Calculated properties

Q: What does a mean-field microkinetic model on optB88-vdW//rev-vdW-DF2 (worse than guessing on published processes) give for thermal ALD of NiAl on its own Al-terminated (100) surface, Ni(CH2CHCH2)Cp then Al(CH3)2Cl then H2 (doses: 10 Pa for 2 s then 100 Pa for 10 s then 100 Pa for 10 s, with 5 s purges) (remark: this model missed its lab check; growth from the precursor alone may be false; the precursor already loosens a ligand as it lands; the model has no sink for the precursor's carbon, so any that stays limits growth; saturation is unsure, as dense layers rebuild the surface; no growth of NiAl, with solid C favoured; that may be false, as this functional puts deposition too far uphill; the co-reactant alone keeps depositing its own metal; not yet steady; deposition starts late, within 200 more cycles)?
A: The net Al GPC at 300 °C is 0.10 atoms/nm² and the net Ni GPC at 300 °C is 0.069 atoms/nm².